Computed values

DFT (r2SCAN) gives ZnAl [P63/mmc] a ratio of the second-largest to the largest principal plasma energy of 0.97, a flat-surface solar absorptance of 11 %, a visible light transmittance of a film 10 nm thick of 9 %, a −Re(ε)/Im(ε) at a wavelength of 633 nm of 2.19, a reflectance at 633 nm of 90 % and a polarised reflectance contrast ΔR at 633 nm of 1 points.

DFT (r2SCAN) gives Al20Si4P15 [I-4m2] a ratio of the second-largest to the largest principal plasma energy of 1, a flat-surface solar absorptance of 72 %, a visible light transmittance of a film 200 nm thick of 9 %, a −Re(ε)/Im(ε) at a wavelength of 555 nm of 0.00, a reflectance at 555 nm of 30 % and a polarised reflectance contrast ΔR at 555 nm of 5 points.

DFT (r2SCAN) predicts that MgBi2O [Pmna] has a ratio of the second-largest to the largest principal plasma energy of 0.60, a flat-surface solar absorptance of 16 %, a visible light transmittance of a film 10 nm thick of 16 %, a −Re(ε)/Im(ε) at a wavelength of 633 nm of 1.30, a reflectance at 633 nm of 89 % and a polarised reflectance contrast ΔR at 633 nm of 4 points.

DFT (r2SCAN) predicts that In9O8 [Fm-3m] has a ratio of the second-largest to the largest principal plasma energy of 1, a flat-surface solar absorptance of 70 %, a visible light transmittance of a film 10 nm thick of 65 %, a −Re(ε)/Im(ε) at a wavelength of 633 nm of 0.00, a reflectance at 633 nm of 21 % and a polarised reflectance contrast ΔR at 633 nm of 0 points.

DFT (r2SCAN) gives Pd2Pb5Te2 [R-3m] a ratio of the second-largest to the largest principal plasma energy of 0.98, a flat-surface solar absorptance of 30 %, a visible light transmittance of a film 10 nm thick of 24 %, a −Re(ε)/Im(ε) at a wavelength of 250 nm of 0.76, a reflectance at 250 nm of 49 % and a polarised reflectance contrast ΔR at 250 nm of 2 points.

r2SCAN+rVV10 predicts that ZrNbS4 [P-3m1] has a ratio of the second-largest to the largest principal plasma energy of 1, a flat-surface solar absorptance of 66 %, a visible light transmittance of a film 10 nm thick of 34 %, a −Re(ε)/Im(ε) at a wavelength of 1550 nm of 0.00, a reflectance at 1550 nm of 46 % and a polarised reflectance contrast ΔR at 1550 nm of 28 points.

DFT (r2SCAN) gives MgAl2Zr7N11 [Cm] a ratio of the second-largest to the largest principal plasma energy of 0.99, a flat-surface solar absorptance of 62 %, a visible light transmittance of a film 200 nm thick of 2 %, a reflectance at 555 nm of 19 % and a polarised reflectance contrast ΔR at 555 nm of 15 points.

DFT (r2SCAN) predicts that Be12SiB6 [Pmm2] has a ratio of the second-largest to the largest principal plasma energy of 1, a flat-surface solar absorptance of 52 %, a visible light transmittance of a film 10 nm thick of 59 %, a −Re(ε)/Im(ε) at a wavelength of 633 nm of 0.16, a reflectance at 633 nm of 37 % and a polarised reflectance contrast ΔR at 633 nm of 21 points.

DFT (r2SCAN) predicts that Sc7SiS5 [Cmcm] has a ratio of the second-largest to the largest principal plasma energy of 0.96, a flat-surface solar absorptance of 46 %, a visible light transmittance of a film 200 nm thick of 0.00 %, a −Re(ε)/Im(ε) at a wavelength of 555 nm of 0.24, a reflectance at 555 nm of 41 % and a polarised reflectance contrast ΔR at 555 nm of 2 points.

DFT (r2SCAN) gives CdIn [R-3m] a ratio of the second-largest to the largest principal plasma energy of 1, a flat-surface solar absorptance of 8 %, a visible light transmittance of a film 10 nm thick of 17 %, a −Re(ε)/Im(ε) at a wavelength of 633 nm of 3.53, a reflectance at 633 nm of 92 % and a polarised reflectance contrast ΔR at 633 nm of 5 points.

r2SCAN+rVV10 predicts that CaLa3Te4 [Pm-3m] has a ratio of the second-largest to the largest principal plasma energy of 1, a flat-surface solar absorptance of 58 %, a visible light transmittance of a film 200 nm thick of 6 %, a −Re(ε)/Im(ε) at a wavelength of 555 nm of 0.00, a reflectance at 555 nm of 10 % and a polarised reflectance contrast ΔR at 555 nm of 0 points.

r2SCAN+rVV10 gives Ta3Se2 [I4/mmm] a ratio of the second-largest to the largest principal plasma energy of 1, a flat-surface solar absorptance of 46 %, a visible light transmittance of a film 10 nm thick of 32 %, a −Re(ε)/Im(ε) at a wavelength of 633 nm of 0.01, a reflectance at 633 nm of 53 % and a polarised reflectance contrast ΔR at 633 nm of 17 points.